CoRhBO4 [Pnma] by PBE+U → mean atomic volume 9.7 Å³ per atom
Pt-Cu compound PtCu [Cmmm] by DFT (PBE) → ΔHf -0.09 eV/atom
ordered Ge0.1Si0.9 [R3m] by DFT (PBEsol) → CBM effective mass 0.26 m_e
CrNi3 [R-3m], -1.2% biaxial strain in the (0001) plane by DFT (PBE) → a 2.460 Å, lattice parameter c 24.78 Å, theoretical density 8.749 g cm⁻³, average nearest-neighbor distance ⟨dNN⟩ 2.460 Å, shortest Ni–neighbor distance in the first coordination shell 2.460 Å, longest Ni bond length in the first coordination shell 2.515 Å
AgPbAs [P42/mmc] by PET-OMAD-S (machine-learned potential) → ΔHf 0.24 eV/atom
EuPd3P (europium palladium phosphide) [P4/nmm] by PBE+U → a 5.913 Å, lattice parameter c 5.367 Å
CoNiSi4 [P4/mmm], -1% uniaxial strain along [001] by DFT (PBE) → lowest zone-centre optic mode frequency (negative when imaginary) 170.4 cm⁻¹
HfWTi2O8 [Imm2], -1.6% uniaxial strain along [010] by DFT (PBEsol) → mean atomic volume 11.0 Å³ per atom